At the optPBE-vdW level, the (11-20) surface of BaPd2Ga in R-3m (4.4 Å film) (remark: doubtful) shows a D(E) averaged from about 0.2 eV below to about 0.2 eV above E_F of 0.662 states/eV per atom.
At the SevenNet-0 (machine-learned potential) level, Au substituting for Cu (next to 7 Cu, 2 Ni and 3 Zn) in NiCu7Zn4 in P-1 (1 in 14) shows a substitution energy of -0.05 eV.